Task: estimate the r2SCAN+rVV10 result for the etch step *RuCl + *Cl → RuCl2(g) (the Ru is an adatom, and takes Cl from the terrace) on (0001) surface of ruthenium carrying 6.0 Cl per nm² on the terrace (1.01 nm² cell) (remark: not checked against measurements; the open-shell product is less sure).
Answer: energy of reaction with the products at infinite separation 4.00 eV, E_des of the gaseous product 3.91 eV and product desorption energy from the most stable adsorption geometry found 4.53 eV

Q: What does r2SCAN+rVV10 give for the reaction MoO2Cl2 → MoO2Cl* + Cl* at a full inhibitor layer of thiophene (bound by thiophene → C4H4S*; 2.6 per nm²), less one molecule per cell, on bare Mo(110) (1.54 nm² cell) (remark: not checked against measurements)?
A: The reaction energy to the adsorbed products, relative to the separated reactants is -4.98 eV.

Task: estimate the rev-vdW-DF2 result for the reaction hfac* + H2O2* → Hhfac* + OOH* on Ir(111) (Hhfac: hexafluoroacetylacetone (enol), hfac: hexafluoroacetylacetonate) (remark: not checked against measurements).
Answer: reaction energy E_rxn, non-interacting separate adsorbates -0.07 eV

Q: What does RPBE//rev-vdW-DF2 give for the reaction Ti(NH2)CpCl3* → TiCp(NH)Cl3* + H* on N/Ti-terminated TiN(100) (remark: this method puts whole depositions too far uphill)?
A: The reaction energy E_rxn, non-interacting separate adsorbates is 0.77 eV.

Task: estimate the rev-vdW-DF2 result for CH* + O* → OH* + C* on the Rh(111) surface (remark: not checked against measurements).
Answer: reaction energy E_rxn, non-interacting separate adsorbates 0.57 eV

Task: estimate the HSE06-D3(BJ)//r2SCAN+rVV10 result for the reaction O-H* + Ru(EtCp)(NC4H4) → O-Ru(EtCp)* + pyrrole (Ru(EtCp)(NC4H4) = (ethylcyclopentadienyl)(pyrrolyl)ruthenium) at a full inhibitor layer of bis(dimethylamino)dimethylsilane (bound by SiMe2(NMe2)2 + H* → SiC4H12N* + C2H7N; 0.7 per nm²) on methylated amorphous SiO2 (a model of SiOCH), with 2.8 Si-CH3 and 1.4 OH per nm² (1.45 nm² cell) (remark: not checked against measurements; one patch of a glass that a learned potential made; the slab may have a lower form).
Answer: reaction energy to the adsorbed products, relative to the separated reactants 0.57 eV and overall energy change of reaction from isolated reactants to isolated products 1.30 eV

Task: estimate the rev-vdW-DF2//r2SCAN+rVV10 result for the reaction Ge2H5* → GeH2* + GeH3* (decomposition of an adsorbed fragment; the group's GeH3 moves to a surface Si atom that is bonded to its site, and its Ge atom bonds to a surface Si atom that is bonded to its site) at neighbouring atoms of two dimers in one row (Si-Ge2H5 and Si-H) on Si(001)-(2×1) with no spectator adsorbates around the reaction site (2.36 nm² cell) (remark: not checked against measurements; a state with two lone dangling bonds may have a lower, spin-polarized form).
Answer: ΔE_rxn -0.09 eV

Task: estimate the optB88-vdW//r2SCAN+rVV10 result for the reaction [C4H4N]* + HfCl4 → Cl* + [C4H4N]HfCl3 at a full inhibitor layer of pyrrole (bound by pyrrole + OH* → C4H4N* + H2O; 3.3 per nm²), less one molecule per cell, on OH-terminated amorphous HfO₂ (6.7 OH nm⁻²) (1.19 nm² cell) (remark: not checked against measurements; one patch of a glass that a learned potential made; the separated products may be too high).
Answer: overall energy change of reaction from isolated reactants to isolated products 0.01 eV